| crystal | space group | method | result |
|---|---|---|---|
| Y$_3$RuGe$_3$ | C2/m, #12 | r²SCAN | occupation n_4d per Y atom 2.1; occupied Y 4d band centre relative to E$_F$ -2.08 eV; occupation n_4d per Ru atom 7.5; occupied Ru 4d band centre relative to E$_F$ -2.21 eV; occupation n_4s per Ge atom 1.3; occupied Ge 4s band centre relative to E$_F$ -8.78 eV |
| NaSrVF$_6$ | P312, #149 | r2SCAN+U | occupation n_3d per V atom 2.9; band center ε_3d − E$_{VBM}$ of occupied V states -2.35 eV; occupation n_2p per F atom 5.7; band center ε_2p − E$_{VBM}$ of occupied F states -4.56 eV |
| La$_4$PtIn | F-43m, #216 | r²SCAN | occupation n_5d per La atom 2.2; occupied La 5d band centre relative to E$_F$ -1.49 eV; occupation n_4f per La atom 0.1; occupied La 4f band centre relative to E$_F$ -1.48 eV; occupation n_5d per Pt atom 8.8; occupied Pt 5d band centre relative to E$_F$ -3.73 eV |
| AgBSe$_2$ | I-42d, #122 | r²SCAN | occupation n_4d per Ag atom 9.9; band center ε_4d − E$_{VBM}$ of occupied Ag states -3.46 eV; occupation n_2p per B atom 2.3; occupation n_4p per Se atom 4.3; band center ε_4p − E$_{VBM}$ of occupied Se states -3.50 eV |
| Ba2YTaO6 | Fm-3m | r²SCAN | occupation n_2p per O atom 5.1; band center ε_2p − E$_{VBM}$ of occupied O states -1.70 eV |
| VRhAl5 | P4/mmm | r²SCAN | occupation n_3d per V atom 4.1; occupied V 3d band centre relative to E$_F$ -1.65 eV; occupation n_4d per Rh atom 8.6; occupied Rh 4d band centre relative to E$_F$ -3.60 eV; occupation n_3p per Al atom 2.2; occupied Al 3p band centre relative to E$_F$ -3.95 eV |
| Ba$_2$SrThTe$_7$ | Imm2, #44 | r2SCAN+rVV10 | occupation n_5p per Ba atom 6.0; band center ε_5p − E$_{VBM}$ of occupied Ba states -13.00 eV; occupation n_6d per Th atom 2.5; occupation n_5f per Th atom 0.6; band center ε_5f − E$_{VBM}$ of occupied Th states -1.16 eV; occupation n_5s per Te atom 1.8 |
| RbCaAlTe3 | Cmcm | r2SCAN+rVV10 | occupation n_4p per Rb atom 6.0; band center ε_4p − E$_{VBM}$ of occupied Rb states -11.11 eV; occupation n_3p per Al atom 1.9; occupation n_5s per Te atom 1.8; band center ε_5s − E$_{VBM}$ of occupied Te states -10.38 eV; occupation n_5p per Te atom 4.9 |
| Tl$_5$S$_2$Br | I4/mcm, #140 | r2SCAN+rVV10 | occupation n_6s per Tl atom 1.8; band center ε_6s − E$_{VBM}$ of occupied Tl states -4.95 eV; occupation n_6p per Tl atom 1.0; occupation n_3p per S atom 4.6; band center ε_3p − E$_{VBM}$ of occupied S states -2.22 eV; occupation n_4p per Br atom 5.3 |
| Ba$_4$Ru$_3$NbO$_{12}$ | R-3m, #166 | r²SCAN | occupation n_5p per Ba atom 5.9; occupied Ba 5p band centre relative to E$_F$ -12.51 eV; occupation n_4d per Ru atom 6.0; occupied Ru 4d band centre relative to E$_F$ -3.65 eV; occupation n_4d per Nb atom 2.6; occupied Nb 4d band centre relative to E$_F$ -5.37 eV |
| BaCa$_3$Ni$_2$ | C2/m, #12 | r2SCAN+rVV10 | occupation n_5p per Ba atom 6.0; occupied Ba 5p band centre relative to E$_F$ -13.93 eV; occupation n_3d per Ni atom 9.1; occupied Ni 3d band centre relative to E$_F$ -1.64 eV |
| Zr$_2$Ti$_5$Co$_2$Zn | P4/mbm, #127 | r²SCAN | occupation n_3d per Zn atom 9.9; occupied Zn 3d band centre relative to E$_F$ -7.21 eV |
| Te5 Tl4 U1 | I4/m, No. 87 | r2SCAN+rVV10 | occupation n_5s per Te atom 1.7; occupied Te 5s band centre relative to E$_F$ -10.80 eV; occupation n_5p per Te atom 4.2; occupied Te 5p band centre relative to E$_F$ -2.16 eV |
| Sr$_2$Pd$_6$GeSb | C2/m, #12 | r²SCAN | occupation n_5s per Sb atom 1.6; occupied Sb 5s band centre relative to E$_F$ -10.18 eV; occupation n_5p per Sb atom 3.7; occupied Sb 5p band centre relative to E$_F$ -3.40 eV |
| Ti$_2$PdSn | P4/mmm, #123 | r²SCAN | occupation n_5p per Sn atom 3.1; occupied Sn 5p band centre relative to E$_F$ -3.40 eV |
| TiCrGeC | P-3m1, #164 | r²SCAN | occupation n_3d per Ti atom 2.9; occupied Ti 3d band centre relative to E$_F$ -2.73 eV; occupation n_3d per Cr atom 5.0; occupied Cr 3d band centre relative to E$_F$ -2.72 eV; occupation n_4s per Ge atom 1.5; occupied Ge 4s band centre relative to E$_F$ -8.80 eV |